{"formula": "Q³ α-cristobalite SiO2(101) surface (4.9 SiOH nm⁻²)", "case": "band of the wag of SiH2 bonded to two O (mixed with the Si-O stretch of OH bonded to Si; one mode per cell) at the reacting site after the step O-SiH3* + H2O → O-SiH2(OH)* + H2 (earlier: SiH3(NiPr2) binds at O-H and loses NiPr2 as HNiPr2), in-plane cell area of 1.6 nm²", "xc": "r2SCAN+rVV10", "remark": "not checked against measurements; the product may have lower forms", "surface-normal component of the infrared intensity per cell [km/mol]": 8.2}
{"formula": "Si(100)-(2×1), with one Br on each dimer atom", "case": "band of the Si-Br stretch of Br bonded to Si (mixed with the motion of the slab's own bonds; 8 modes per cell), 1.2 nm² cell", "xc": "PBEsol", "remark": "not checked against measurements; less sure, as it couples to atoms that were held; rough, from few k-points", "IIR per cell (in-plane, x + y) [km/mol]": 86}